intermetallic Y<sub>2</sub>ZrCo<sub>2</sub> (space group P4/mbm) by r2SCAN meta-GGA => states at the Fermi level per eV per atom of its element (Y 4d) 0.69, states at the Fermi level per eV per atom of its element (Zr 4d) 1.15, states at the Fermi level per eV per atom of its element (Co 3d) 0.67
lanthanum indium antimonide (La<sub>3</sub>InSb) (space group Fmmm) by r2SCAN+rVV10 => plasma frequency 1.71 eV, rms Fermi velocity 2.70 ×10⁵ m/s, resistivity times mean free path 49.3 ×10⁻¹⁶ Ω m², lowest plasma frequency 1.39 eV, highest plasma frequency 1.92 eV, resistivity times mean free path along best axis 41.9 ×10⁻¹⁶ Ω m²
cesium thallium indium fluoride (CsTl<sub>2</sub>In<sub>3</sub>F<sub>12</sub>) (space group R-3m) by r2SCAN meta-GGA => electron density of states mass 0.70 m_e, effective density of conduction states at 300 K 1.5e+19 per cm³, distance to the next conduction band 1.53 eV, hole mass 25 m_e, hole density of states mass 30 m_e, effective density of valence states at 300 K 4.1e+21 per cm³
Fr2RbInF6 (space group Fm-3m) by r2SCAN with spin–orbit coupling => r2SCAN gap with the coupling 6.11 eV
Nb2W (space group Fmmm) by r2SCAN meta-GGA => resistivity times mean free path along worst axis 6.45 ×10⁻¹⁶ Ω m²
lanthanum nickel palladium nitride (La<sub>2</sub>NiPdN) (space group P4/mmm) by r2SCAN meta-GGA => volume 19.8 Å³/atom
Cu<sub>2</sub>ScSb<sub>2</sub>O<sub>4</sub>Se<sub>2</sub> (space group I4/mmm) by r2SCAN+rVV10 => elastic constant (C11) 175 GPa, elastic constant (C12) 102 GPa, elastic constant (C13) 34.7 GPa, elastic constant (C33) 103 GPa, elastic constant (C44) 40.6 GPa, elastic constant (C66) 95.9 GPa
Ba4SnAs4 (space group P42/nmc) by HSE06 hybrid DFT => theoretical band gap 0.84 eV